{"compound": "isolated C adatom on W(100)", "method": "GGA-PBEsol", "remark": "the same calculation in r2SCAN+rVV10 missed its lab check on barriers", "hopping diffusion barrier E_hop along the lowest-barrier direction [eV]": 1.850, "ΔE_hop, second easiest direction [eV]": 2.115}
{"compound": "HfO2 with the monoclinic P21/c structure and dual cation substitution by Al (12.5%) and Nb (12.5%)", "system": "no applied stress, one SQS realization with cell contents Hf24Al4Nb4O64", "method": "HSE", "remark": "not checked against measurements", "shortest lattice parameter of the pseudocubic cell [Å]": 5.059, "length of the middle pseudocubic axis [Å]": 5.070, "longest pseudocubic lattice constant [Å]": 5.298}